TiMo₂ (No. 69), Zr_{Ti}, x_Zr = 25% / revPBE / density of states within about 0.4 eV of the Fermi level: 0.942 states/eV per atom
Pt₂AgZn (No. 47), neutral Pt_{Zn}, in-plane biaxial strain of +1%, (100)-oriented ({100} in the tetragonal setting), supercell size 32 atoms / PBE / density of states within about 0.4 eV of the Fermi level: 0.438 states/eV per atom
TiPt₃SSe₇ (No. 6), neutral V_{Se} (site 6 of 7), simulation box of 24 atoms / rev-vdW-DF2 / density of states within about 0.4 eV of the Fermi level: 0.316 states/eV per atom
TaNb₃PN₃ (No. 6) / r2SCAN+D3(BJ) (remark: doubtful: the average over energy may be far from the value at the Fermi level itself, and can even change the other way) / density of states within about 0.4 eV of the Fermi level: 0.125 states/eV per atom
L12 LaSn₃, Sb_{Sn}, on 1 of 24 sublattice sites / rSCAN / density of states within about 0.4 eV of the Fermi level: 0.549 states/eV per atom
W₂NiCuAl₄ (No. 123), Nb_{W} (next to 8 Al and 4 Cu), x_Nb = 25% / SCAN / density of states within about 0.4 eV of the Fermi level: 0.674 states/eV per atom
Sn3SiGe4 (P-43m) / PBE / density of states within about 0.4 eV of the Fermi level: 0.062 states/eV per atom
Pt2Mo-type VNi₂, neutral Va_{V}, simulation box of 27 atoms / r2SCAN / density of states within about 0.4 eV of the Fermi level: 0.916 states/eV per atom
Fe2Pt3Ni3 (P4mm) / LDA (VWN) / density of states within about 0.4 eV of the Fermi level: 1.034 states/eV per atom / spin polarisation near the Fermi level: -45.54 % / largest spin moment on one atom: 2.944 μB
ZrTiSn₂Se₈ (No. 10) / WC+SOC / density of states within about 0.4 eV of the Fermi level: 0.327 states/eV per atom
WMo3N4 (Cm) / r2SCAN / density of states within about 0.4 eV of the Fermi level: 0.354 states/eV per atom
WMoN2 (Pmm2) / PBEsol / density of states within about 0.4 eV of the Fermi level: 0.535 states/eV per atom
LaTi₂BiO₆ (No. 155) / r2SCAN / density of states within about 0.4 eV of the Fermi level: 0.461 states/eV per atom
TiNbAl₆ (No. 12), Ga_{Al} (next to 8 Al, 1 Nb and 3 Ti), on 1 of 18 sublattice sites / PW91 / density of states within about 0.4 eV of the Fermi level: 0.324 states/eV per atom
MgY₂C₂ (No. 187), Au_{Mg}, on 1 of 7 sublattice sites / r2SCAN (remark: doubtful: the average over energy may be far from the value at the Fermi level itself, and can even change the other way) / density of states within about 0.4 eV of the Fermi level: 0.265 states/eV per atom
Si2CGe (P3m1) / PBE (remark: doubtful) / density of states within about 0.4 eV of the Fermi level: 0.154 states/eV per atom
sudovikovite (PtSe₂), P_{Se}, (0001)-oriented, in-plane biaxial strain of +1.6%, 1 of 18 sites doped / PBE+D3(BJ) / density of states within about 0.4 eV of the Fermi level: 0.244 states/eV per atom
NbWSSe₃ (No. 156), vanadium incorporated on the W sublattice, on 1 of 4 sublattice sites / vdW-DF-C09 (remark: doubtful) / density of states within about 0.4 eV of the Fermi level: 0.498 states/eV per atom
BaRh₂ (No. 227), neutral V_{Ba}, simulation box of 24 atoms / PBEsol (remark: doubtful: the average over energy may be far from the value at the Fermi level itself, and can even change the other way) / density of states within about 0.4 eV of the Fermi level: 1.538 states/eV per atom
Ga₃PAsSb (No. 156) / LDA / density of states within about 0.4 eV of the Fermi level: 0.053 states/eV per atom
Ta2NbAlCN3 (Pmm2) / r2SCAN / density of states within about 0.4 eV of the Fermi level: 0.275 states/eV per atom
tetragonal ZrAl₃, Hg_{Al} (site 3 of 3), x_Hg = 16.7% / LAK / density of states within about 0.4 eV of the Fermi level: 0.294 states/eV per atom
Ti₃CN₂ (No. 164), Hf_{Ti} (next to 3 C and 3 N), x_Hf = 16.7% / r2SCAN / density of states within about 0.4 eV of the Fermi level: 0.351 states/eV per atom
NbRu₃ (No. 123), Cu_{Ru} (site 2 of 2), biaxial ε_∥ = -1.6% on (001), 16.7% Cu / LDA / density of states within about 0.4 eV of the Fermi level: 0.945 states/eV per atom
C49 TiSi2 (Cmcm), Ga substituting for Si (8-fold site), under +1.5% of biaxial strain in the (010) plane, 4.17% Ga / PBE / density of states within about 0.4 eV of the Fermi level: 0.298 states/eV per atom
C14 Laves phase ZrRe₂, neutral Nᵢ, simulation box of 36 atoms / PBEsol (remark: doubtful: the average over energy may be far from the value at the Fermi level itself, and can even change the other way) / density of states within about 0.4 eV of the Fermi level: 0.871 states/eV per atom
Li₂Mg (No. 63) / PBE+D3(BJ) / density of states within about 0.4 eV of the Fermi level: 0.483 states/eV per atom
ordered Zr₀.₂₅Ti₀.₇₅Re₂ (No. 156) / AM05 / density of states within about 0.4 eV of the Fermi level: 1.081 states/eV per atom
Ni₃IrSi₄ (No. 6), neutral Ir_{Ni} (site 3 of 3), simulation box of 32 atoms / r2SCAN / density of states within about 0.4 eV of the Fermi level: 0.248 states/eV per atom
Ba3Al2Si2 (Immm) / PBEsol / density of states within about 0.4 eV of the Fermi level: 0.539 states/eV per atom
MgY (No. 187) / MS2 / density of states within about 0.4 eV of the Fermi level: 1.121 states/eV per atom
Zr2VWS8, sheet / PBE (remark: not the ground state) / density of states within about 0.4 eV of the Fermi level: 0.514 states/eV per atom / spin polarisation near the Fermi level: 29.80 %